At the r2SCAN+rVV10 level, orthorhombic SiSe (silicon monoselenide) [F222] shows a formation energy of -0.35 eV/atom.

According to r²SCAN, FeV2O4 [I41/amd] has a formation energy of -2.31 eV/atom.

At the r²SCAN level, HfTi7 [Fm-3m] shows a formation energy of 0.11 eV/atom.

According to r²SCAN, orthorhombic YGe$_{3}$N$_{5}$ [Pna2$_{1}$] has a formation energy of -0.46 eV/atom.

At the r²SCAN level, Zn4O2NF [P21/m] shows a formation energy of -1.30 eV/atom.

According to r²SCAN, cubic VGe [P2$_{1}$3] has a formation energy of -0.26 eV/atom.

At the r²SCAN level, Ru5B2 [P63/mmc] shows a formation energy of -0.12 eV/atom.

At the r2SCAN+rVV10 level, triclinic Au$_{4}$S [P-1] shows a formation energy of 0.00 eV/atom.

According to r2SCANh, tetragonal CuRh$_{2}$O$_{4}$ has a formation energy of -0.91 eV/atom.

At the r2SCAN+rVV10 level, orthorhombic La$_{2}$FeRhTe$_{6}$ [Cmcm] shows a formation energy of -1.01 eV/atom.

According to r2SCAN+U, rhombohedral CaCu$_{3}$SnTc$_{3}$O$_{12}$ [R-3] has a formation energy of -1.69 eV/atom.

At the r²SCAN level, Sc3MoN5 [P2/m] shows a formation energy of -1.49 eV/atom.

At the r2SCAN+rVV10 level, monoclinic Y$_{2}$IrSe$_{5}$ [C2] shows a formation energy of -1.29 eV/atom.

According to r2SCAN+U, orthorhombic Mn$_{7}$SiO$_{16}$ [Immm] has a formation energy of -1.97 eV/atom.

At the r²SCAN level, monoclinic Al$_{3}$O$_{4}$ [P2$_{1}$/c] shows a formation energy of -3.06 eV/atom.

According to r²SCAN, Zn5N3 [P-3m1] has a formation energy of 0.00 eV/atom.

At the r²SCAN level, hexagonal Hf$_{3}$ZnC$_{2}$ [P6$_{3}$/mmc] shows a formation energy of -0.80 eV/atom.

At the r2SCAN+rVV10 level, tetragonal LiFeSe$_{2}$ [I-42d] shows a formation energy of -0.76 eV/atom.

According to r2SCAN+rVV10, monoclinic La$_{2}$SiOSe$_{4}$ [P2$_{1}$] (non-spin-polarized) has a formation energy of -2.02 eV/atom.

At the r²SCAN level, rhombohedral W$_{2}$Re$_{10}$C$_{7}$ [R-3m] shows a formation energy of -0.08 eV/atom.

According to r²SCAN, Ga2ZrO5 [P4/mmm] has a formation energy of -2.53 eV/atom.

At the r²SCAN level, trigonal FeGaN$_{2}$ [P3m1] shows a formation energy of -0.34 eV/atom.

According to r²SCAN, tetragonal VCuSi$_{2}$ [I4/mmm] has a formation energy of -0.16 eV/atom.

According to r²SCAN, B6As [Pmna] has a formation energy of -0.04 eV/atom.

According to r²SCAN, monoclinic GaNbO$_{3}$ [P2$_{1}$/m] has a formation energy of -2.21 eV/atom.

According to r²SCAN, monoclinic SrSnO [P2$_{1}$/m] has a formation energy of -1.92 eV/atom.

At the r²SCAN level, Fe4Co4C [I4/mmm] shows a formation energy of 0.05 eV/atom.

According to r²SCAN, trigonal CaMn$_{2}$GeN$_{4}$ [P3$_{1}$21] has a formation energy of -0.55 eV/atom.

According to r2SCAN+U, triclinic LiCoBr$_{2}$Cl [P-1] has a formation energy of -1.20 eV/atom.

At the LAK level, cubic SrCaSi [F-43m] shows a formation energy of -0.42 eV/atom.

At the r2SCAN+rVV10 level, orthorhombic FeTe$_{4}$ [Cmcm] shows a formation energy of 0.12 eV/atom.

According to r²SCAN, triclinic LaSc$_{3}$InN$_{5}$ [P1] has a formation energy of -1.54 eV/atom.